Computed values

hydroxylated m-HfO₂(-111) (2.3 terminal OH/nm², 2.3 bridging OH/nm²), reaction [C6H6N]* + MoCl5 → Cl* + [C6H6N]MoCl4 at a full inhibitor layer of aniline (bound by aniline + OH* → C6H6N* + H2O; 4.6 per nm²), 1.31 nm² surface unit cell, gas-phase pressure of 10 Pa | transition-state theory on HSE06-D3(BJ)//r²SCAN+rVV10 (remark: not checked against measurements; with estimated vibrations) | base-10 logarithm of the product desorption rate constant in s⁻¹ at 400 °C: 12.8
amorphous SiO₂ film surface with an areal OH density of 4.1/nm², reaction O-H* + Ru(EtCp)2 → O-Ru(EtCp)* + EtCpH (Ru(EtCp)2 = bis(ethylcyclopentadienyl)ruthenium) at a full inhibitor layer of tris(dimethylamino)(methyl)silane (bound by SiMe(NMe2)3 + H* → SiC5H15N2* + C2H7N; 1.4 per nm²), less one molecule per cell,, 1.45 nm² surface unit cell, gas-phase pressure of 10 Pa | transition-state theory on r²SCAN+rVV10 (remark: not checked against measurements; one patch of a glass that a learned potential made; the slab has a lower form; with estimated vibrations) | base-10 logarithm of the product desorption rate constant in s⁻¹ at 250 °C: 0.1 | log10 of the reactive sticking probability at 250 °C: -15.3